First-principles data

- the gas-phase reaction Co(iPr-fmd)3 → Co(iPr-fmd)2 + iPr-fmd, iPr-fmd: N,N'-diisopropylformamidinato: a collision-limit estimate on PBE0-D3(BJ) (remark: not checked against measurements; the functionals disagree widely) log10 of an upper bound on the high-pressure rate constant in s⁻¹ (200 °C) 9.3, log10 of an upper bound on the high-pressure rate constant in s⁻¹ (300 °C) 11.8
- the gas-phase reaction Rh(acac)(chd) → Rh(acac) + chd, acac: acetylacetonato, chd: 1,3-cyclohexadiene: a collision-limit estimate on ωB97M-V//PBE0-D3(BJ) (remark: not checked against measurements; unsure, as CCSD(T) disagrees; spin-contaminated; a ground state's spin is unsure) log10 of an upper bound on the high-pressure rate constant in s⁻¹ (200 °C) -11.7, log10 of an upper bound on the high-pressure rate constant in s⁻¹ (300 °C) -6.1, log10 of an upper bound on the high-pressure rate constant in s⁻¹ (400 °C) -2.2
- gas-phase reaction Zr(NEtMe)(OMe)3 → Zr(OMe)3 + NEtMe: a collision-limit estimate on ωB97M-V//PBE0-D3(BJ) (remark: not checked against measurements) log10 of an upper bound on the high-pressure rate constant in s⁻¹ (200 °C) -18.5, log10 of an upper bound on the high-pressure rate constant in s⁻¹ (300 °C) -11.7, log10 of an upper bound on the high-pressure rate constant in s⁻¹ (400 °C) -6.9
- gas-phase reaction TiCpI3 → TiCpI2 + I: a collision-limit estimate on r²SCAN-D4//PBE0-D3(BJ) (remark: not checked against measurements) log10 of an upper bound on the high-pressure rate constant in s⁻¹ (200 °C) -7.0, log10 of an upper bound on the high-pressure rate constant in s⁻¹ (300 °C) -2.6, log10 of an upper bound on the high-pressure rate constant in s⁻¹ (400 °C) 0.5
- gas-phase reaction Ru(EtCp)Et(CO)2 → RuEt(CO)2 + EtCp: a collision-limit estimate on r²SCAN-D4//PBE0-D3(BJ) (remark: not checked against measurements) log10 of an upper bound on the high-pressure rate constant in s⁻¹ (200 °C) -17.4, log10 of an upper bound on the high-pressure rate constant in s⁻¹ (300 °C) -10.7, log10 of an upper bound on the high-pressure rate constant in s⁻¹ (400 °C) -5.9
- gas-phase reaction Mg(SiMe3)Cl → MgCl + SiMe3: a collision-limit estimate on ωB97M-V//PBE0-D3(BJ) (remark: not checked against measurements) log10 of an upper bound on the high-pressure rate constant in s⁻¹ (200 °C) -9.0, log10 of an upper bound on the high-pressure rate constant in s⁻¹ (300 °C) -4.3, log10 of an upper bound on the high-pressure rate constant in s⁻¹ (400 °C) -1.0
- gas-phase reaction In(CH2Ph)Cl2 → InCl2 + CH2Ph: a collision-limit estimate on ωB97M-V//PBE0-D3(BJ) (remark: not checked against measurements) log10 of an upper bound on the high-pressure rate constant in s⁻¹ (200 °C) -4.2, log10 of an upper bound on the high-pressure rate constant in s⁻¹ (300 °C) 0.0, log10 of an upper bound on the high-pressure rate constant in s⁻¹ (400 °C) 2.9
- gas-phase reaction CuBr2 → CuBr + Br: a collision-limit estimate on PBE0-D3(BJ) (remark: not checked against measurements) log10 of an upper bound on the high-pressure rate constant in s⁻¹ (200 °C) -8.2, log10 of an upper bound on the high-pressure rate constant in s⁻¹ (300 °C) -3.9, log10 of an upper bound on the high-pressure rate constant in s⁻¹ (400 °C) -1.0